DFT results

In4GaPAs4 (R3m), +2.4% strain along [0001], no Poisson relaxation by PET-OMat-S (machine-learned potential) => elastic strain energy 5.153 meV atom⁻¹, axial stress under uniaxial loading (tensile positive) 2.392 GPa
NiO (Fm-3m), -2% biaxial strain in the (001) plane by rigid-ion Morse (force field) (remark: not the ground state) => elastic strain energy 9.744 meV atom⁻¹, mean in-plane stress σ_∥ (positive = tensile) -8.971 GPa
TiSe2, sheet, +1.2% biaxial strain in its plane by PET-OMat-S (machine-learned potential) => elastic strain energy 2.182 meV atom⁻¹, avg. in-plane σ_2D (tension > 0) 0.804 N/m
Zn2SnGeO6 (R3), -3% biaxial strain parallel to (0001) by rigid-ion Morse (force field) => elastic strain energy 24.32 meV atom⁻¹, mean in-plane stress σ_∥ (positive = tensile) -13.18 GPa
GaSbSe2Te, atomically thin sheet, in-plane strain: +1.5%, biaxial by PBEsol => elastic strain energy 3.109 meV atom⁻¹, avg. in-plane σ_2D (tension > 0) 1.335 N/m
corundum-type In2O3 (R-3c), -2% biaxial strain in the (0001) plane by PBE => elastic strain energy 10.19 meV atom⁻¹, mean in-plane stress σ_∥ (positive = tensile) -6.020 GPa
ZrGeO4 (Pmn21), -1.5% biaxial strain parallel to (100) by PET-OMAD-S (machine-learned potential) => elastic strain energy 5.553 meV atom⁻¹, mean in-plane stress σ_∥ (positive = tensile) -5.449 GPa
ZnSe, -2.25% biaxial strain parallel to (110) by Stillinger-Weber (force field) => elastic strain energy 7.905 meV atom⁻¹, mean in-plane stress σ_∥ (positive = tensile) -2.572 GPa